Computed values

Crystal & System & Functional & Remark & Result \\
\hline
gaseous SeMe(OtBu) & name: (tert-butoxo)(methyl)selenium & B2GP-PLYP-D3(BJ)//ωB97X-D3(BJ) & not checked against measurements & vertical ionization potential 8.16 eV; adiabatic ionization energy 7.62 eV; adiabatic electron affinity 0.37 eV; first VDE of the corresponding monoanion 2.25 eV \\
gaseous LaCl3(PMe3) & name: trichloro(trimethylphosphine)lanthanum & r2SCAN-D4//ωB97X-D3(BJ) & not checked against measurements & vertical ionization potential 9.13 eV; adiabatic ionization energy 7.97 eV; vertical electron affinity EA_v 0.28 eV; adiabatic electron affinity 0.78 eV; first VDE of the corresponding monoanion 1.22 eV \\
gaseous GaCl2(hmds) & name: (bis(trimethylsilyl)amido)dichlorogallium & PBE0-D3(BJ)//ωB97X-D3(BJ) & - & vertical ionization potential 8.68 eV \\
gaseous W(CO)4(PMe3) & name: tetracarbonyl(trimethylphosphine)tungsten & B2GP-PLYP-D3(BJ)//ωB97X-D3(BJ) & not checked against measurements & vertical ionization potential 7.57 eV; adiabatic ionization energy 7.41 eV; vertical electron affinity EA_v 1.36 eV; adiabatic electron affinity 1.56 eV; first VDE of the corresponding monoanion 1.81 eV \\
gaseous CuF(hfac) & name: fluoro(hexafluoroacetylacetonato)copper & r2SCAN-D4//ωB97X-D3(BJ) & not checked against measurements & vertical ionization potential 10.11 eV; adiabatic electron affinity 2.91 eV \\
gaseous SeMe(NEt2) & name: (diethylamido)(methyl)selenium & PBE0-D3(BJ)//ωB97X-D3(BJ) & not checked against measurements & vertical ionization potential 8.06 eV; electron affinity (adiabatic, anion in loosely held pieces) 0.25 eV; vertical detachment energy (VDE) of the anion as a loosely bound fragment complex 2.21 eV \\
gaseous SiCl3(OtBu) & name: (tert-butoxy)trichlorosilane & CCSD(T)//ωB97X-D3(BJ) & not checked against measurements & vertical ionization potential 10.94 eV; adiabatic ionization energy 10.05 eV \\
gaseous LaCl2(NEtMe) & name: dichloro(ethylmethylamido)lanthanum & CCSD(T)//ωB97X-D3(BJ) & not checked against measurements & vertical ionization potential 8.42 eV; adiabatic ionization energy 7.64 eV; vertical electron affinity EA_v 0.91 eV; adiabatic electron affinity 1.00 eV; first VDE of the corresponding monoanion 1.13 eV \\
gaseous Cu(MeCp)2 & name: bis(methylcyclopentadienyl)copper & r2SCAN-D4//ωB97X-D3(BJ) & not checked against measurements & vertical ionization potential 6.68 eV; vertical electron affinity EA_v 1.35 eV; adiabatic electron affinity 1.72 eV \\
gaseous BCl2(iPr-amd) & name: dichloro(N,N'-diisopropylacetamidinato)borane & ωB97M-V//ωB97X-D3(BJ) & not checked against measurements & vertical ionization potential 8.35 eV; adiabatic ionization energy 8.06 eV; adiabatic electron affinity 0.10 eV; first VDE of the corresponding monoanion 1.55 eV \\
gaseous V(tBu)Cl3 & name: (tert-butyl)trichlorovanadium & PBE0-D3(BJ)//ωB97X-D3(BJ) & not checked against measurements & vertical ionization potential 8.47 eV; adiabatic ionization energy (rearranged cation) 8.01 eV; vertical electron affinity EA_v 2.49 eV; adiabatic electron affinity (AEA) for forming the rearranged anion 3.13 eV; vertical electron detachment energy of the rearranged anion 3.57 eV \\